Simulation summary

With DFT (r2SCAN), we obtain for a neutral Xe interstitial in LaRu (P63/mmc) (32-atom cell, from the pure elements) (remark: doubtful) a defect formation energy of 6.10 eV.